| Crystal | Space group | Theory | Remark | Result |
|---|---|---|---|---|
| Pt₄Nb₉Ge | I4/mcm | r2SCAN | - | average Bader volume of Nb 15.5 Å³; average Bader volume of Pt 19.9 Å³; average Bader volume of Ge 18.3 Å³ |
| Ga₂Au₁₀Ag | Fmmm | r2SCAN | - | imaginary dielectric function ε2 (interband only) at 3 eV 7.3; imaginary dielectric function ε2 (interband only) at 5 eV 4.7 |
| GaAgSr₂ | P4/mmm | r2SCAN | - | imaginary dielectric function ε2 (interband only) at 3 eV 5.5; imaginary dielectric function ε2 (interband only) at 5 eV 3.9 |
| Mg2Ge | P4/nmm | r2SCAN | - | Ge 4s projected DOS at the Fermi level (states/eV per Ge atom) 0.015; Ge 4p projected DOS at the Fermi level (states/eV per Ge atom) 0.55 |
| Co₄Fe₃Mn | Im-3m | r2SCAN | - | plasma frequency 5.55 eV; Fermi-surface rms average of vF 8.82 ×10⁵ m/s; ρλ 14.9 ×10⁻¹⁶ Ω m²; transport spin polarisation 93 % |
| C₂H₁₀Cl₄CuN₂ | P2₁/c | r2SCAN+rVV10 shifted to the HSE06 gap | - | refractive index for 589 nm light polarised at an angle of 27° to the a-axis 1.87; refractive index at 589 nm for light polarized along b 1.92; principal index of refraction at λ = 589 nm with vibration direction 25° from c 1.93 |
| ordered AgIn₀.₅Al₀.₅O₂ | P-3m1 | r2SCAN | - | ab-plane effective electron mass 0.47 m0; electron effective mass along c 0.30 m0 |
| NiZr₂Hf | Cmcm | r2SCAN | - | electron occupation of the 5d subshell per hafnium atom 3.0; Hf 5d-band center vs. EF (occupied states) -1.71 eV; electron occupation of the 4d subshell per zirconium atom 3.2; Zr 4d-band center vs. EF (occupied states) -1.63 eV; electron occupation of the 3d subshell per nickel atom 8.8; Ni 3d-band center vs. EF (occupied states) -2.57 eV |
| gamma′-Co₃Nb | - | r2SCAN | - | imaginary dielectric function ε2 (interband only) at 0.5 eV 23; imaginary dielectric function ε2 (interband only) at 0.75 eV 15; imaginary dielectric function ε2 (interband only) at 1 eV 19; imaginary dielectric function ε2 (interband only) at 1.25 eV 28; imaginary dielectric function ε2 (interband only) at 1.5 eV 38; imaginary dielectric function ε2 (interband only) at 2 eV 53 |
| V6Mo5Sb | Immm | r2SCAN | - | plasma frequency 3.13 eV; Fermi-surface rms average of vF 3.03 ×10⁵ m/s; ρλ 16.9 ×10⁻¹⁶ Ω m²; lowest free-carrier plasma energy 2.93 eV; maximum plasma energy ħω_p 3.36 eV; best-axis ρλ 14.7 ×10⁻¹⁶ Ω m² |
| Hf3TiIn2C2 | P3m1 | r2SCAN | - | unscreened free-electron (Drude) plasma energy 3.97 eV; minimum Drude plasma frequency over polarization directions 1.85 eV; lowest volume plasmon energy Ep 15.03 eV; total solar absorptance of an opaque surface 48 %; visible light transmittance of a 10 nm film 25 %; hyperbolic spectral bandwidth Δ(ħω) 0.00 eV |
| CaK₄F₆ | R-3c | r2SCAN | - | cell volume per atom 18 Å³/atom |
| Au₃Zr₄ | I4/mmm | r2SCAN | - | imaginary dielectric function ε2 (interband only) at 3 eV 14; imaginary dielectric function ε2 (interband only) at 5 eV 8.6 |
| Mn₂Rb₃S₄ | C2/c | r2SCAN+rVV10 | - | Mn–S nearest-neighbor distance 2.34 Å; Rb–S nearest-neighbor distance 3.20 Å |
| Zr₄BiTe₃ | Pmmn | r2SCAN+rVV10 | - | E_form -0.9 eV/atom |
| TbWB4 | Pbam | HSE06 | 4f levels left out | computed Eg (direct) 0.52 eV |
| C₂H₃ClCu₂N₄S | C2/c | r2SCAN + SOC | - | VB spin splitting 0.00 meV; VB spin-splitting coefficient α 0.00 eV Å; CB spin splitting 0.00 meV; conduction band spin splitting parameter αc 0.00 eV Å |
| Sc6NiRh | I4/mmm | r2SCAN | - | imaginary dielectric function ε2 (interband only) at 0.5 eV 56; imaginary dielectric function ε2 (interband only) at 0.75 eV 40; imaginary dielectric function ε2 (interband only) at 1 eV 33; imaginary dielectric function ε2 (interband only) at 1.25 eV 22; imaginary dielectric function ε2 (interband only) at 1.5 eV 16; imaginary dielectric function ε2 (interband only) at 2 eV 11 |
| InNi₁₄Ta | P4/mmm | r2SCAN | - | μ_Ta -0.10 μ_B |
| Sn₃Rh₉Y₃P₂ | P-62m | r2SCAN | - | CIE L* 76; CIE 1976 a* coordinate 2; CIELAB b* 3; C* 4 |
| C₂H₁₂GaN₂O₁₁P₃ | Cc | r2SCAN+rVV10 shifted to the HSE06 gap | - | long-wavelength limit of the optical refractive index n∞ 1.57; optical dielectric constant 2.47; optical constant n at 589 nm 1.58; long-wavelength refractive-index anisotropy 0.015; birefringence Δn at 589 nm 0.015; Abbe number Vd 83 |
| Cu2AlGeS4 | I-42m | r2SCAN | - | cell volume per atom 19 Å³/atom |
| In₅FrS₈ | C2/m | r2SCAN | - | conduction-band effective mass at 15° from [101] 0.25 m0; electron mass transverse to that direction 0.19 m0 |
| FeCr₃Ta₂ | R-3m | r2SCAN | - | B0 232 GPa |
| bismuth oxide | P-3m1 | r2SCAN shifted to the HSE06 gap | - | computed absorption onset relative to the band gap 0.46 eV; energy at which direct absorption first reaches 10 per micrometre 3.11 eV; direct absorption coefficient at 589 nm 0.00 per μm; photovoltaic efficiency limit of a 0.5 μm film from direct optical transitions 10.5 % |
| ZnLi₄Cl₆ | Cc | r2SCAN | - | average QTAIM charge of Li 0.91 e; average QTAIM charge of Zn 1.16 e; average QTAIM charge of Cl -0.80 e |
| FrTlS4 | P1 | r2SCAN+rVV10 | - | cell volume per atom 31 Å³/atom |
| MnCuAg₂F₈ | I-4m2 | r2SCAN+U | - | computed energy gap for the semiconducting spin direction 0.27 eV |
| C₁₂H₁₂CuN₁₀O₂ | P2₁/c | r2SCAN+rVV10 shifted to the HSE06 gap | - | energy at which direct absorption first reaches 1 per micrometre 5.04 eV; computed absorption onset relative to the band gap 0.95 eV; energy at which direct absorption first reaches 10 per micrometre 5.97 eV; direct absorption coefficient at 589 nm 0.00 per μm; photovoltaic efficiency limit of a 0.5 μm film from direct optical transitions 0.0 % |
| Be₃Ti | R-3m | r2SCAN | - | average QTAIM charge of Ti 1.14 e; average QTAIM charge of Be -0.38 e |
| CaBi2ScO6 | R3 | r2SCAN shifted to the HSE06 gap | - | computed absorption onset relative to the band gap 0.33 eV; energy at which direct absorption first reaches 10 per micrometre 1.62 eV; direct absorption coefficient at 589 nm 0.00 per μm; photovoltaic efficiency limit of a 0.5 μm film from direct optical transitions 13.3 % |
| Sc6SbO12 | R-3 | HSE06 | - | largest sphere-integrated O moment magnitude 0.15 μ_B |